DFT results

titanium(IV) sulfide (TiS₂) in #186 by r²SCAN+D3(BJ) -> cell parameter a 3.404 Å, unit cell dimension c 11.61 Å, volumetric mass density 3.192 g/cc, average nearest-neighbor distance 2.415 Å; vs measured: TiS2 (P-3m1): density = 3.21 g/cm³ (polycrystal)
BFO (BiFeO₃) in #167 by GGA-PBEsol -> density of states within about 0.2 eV of the Fermi energy 0.601 states/eV per atom, spin polarization ratio near the Fermi energy -67.02 %, maximum local spin moment 2.649 Bohr magnetons; vs measured: BiFeO3 (R3c): ordered moment = 3.8 μB (for Fe, approximate)
H2 I1 Rb1 in #59 by BEEF-vdW (remark: doubtful: it relaxed to a cell whose proportions differ from the given one's by over 8%) -> volume per atom 34 A^3/atom
AlSiP in P3m1, -1.5% uniaxial strain along [0001] by HLE17 -> calculated bandgap 2.2 eV
V2BC in Amm2 by HSE -> transverse sound velocity vt of the polycrystalline aggregate 6.225 km s⁻¹, Debye temperature ΘD from the average sound velocity 1008 K
Hf1 Mg6 O8 in #225 by HSE -> second-order elastic constant C44 124.2 GPa, polycrystalline Poisson's ratio ν (Hill average) 0.213, longitudinal wave velocity of the polycrystalline aggregate 7.476 km s⁻¹, transverse sound velocity vt of the polycrystalline aggregate 4.512 km s⁻¹, Debye temperature ΘD from the average sound velocity 678.9 K
ordered AlP₀.₂Sb₀.₈ in #160, at 3 gigapascals by GGA-PBEsol -> lowest zone-center optical phonon frequency (negative if imaginary) 35.03 cm^-1, lattice thermal conductivity at 300 K, averaged over x, y and z 17.28 W/(m·K), κL perpendicular to c at 300 K 19.14 W/(m·K), lattice thermal conductivity (κxx + κyy + κzz)/3 at 300 K with one isotope per element 17.49 W/(m·K)
Pd1 Si1 Ti1 in #216 by GGA-PBEsol (remark: without LO-TO splitting) -> highest optical phonon frequency at Γ 293 cm^-1